{"formula": "La-doped wurtzite AlN with La on 8.33% of cation sites, confined to alternate (0001) planes", "case": "Al44La4N48 periodic cell, no epitaxial constraint, relaxed lattice", "xc": "r²SCAN", "remark": "the same calculation in r2SCAN+rVV10 missed its lab check", "thickness-mode electromechanical coupling coefficient kt² [%]": 4.2}
{"formula": "TiN(111), with a full layer of NH in the places of the next N", "case": "reaction N-H* + Hf(NMe2)4 → N-Hf(NMe2)3* + HNMe2 (Hf(NMe2)4 = tetrakis(dimethylamido)hafnium), 0.93 nm² cell", "xc": "RPBE//r2SCAN+rVV10", "remark": "not checked against measurements; includes a surface proton's move; the gaseous product is hardly bound there", "energy of the adsorbed products relative to the separated reactants [eV]": 2.58}